Formula; Case; Theory; Shortest adsorbate-surface Ru-Ru bond length [Å]; Closest F(ads)–Ru(surf) contact [Å]; Longest Ru-F bond length in the adsorbate [Å]
RuF5 adsorbed on Ru(0001) already carrying 5.9 CH3 adsorbates per square nanometre; 1.02 nm² cell; rev-vdW-DF2; 2.56; 2.13; 2.07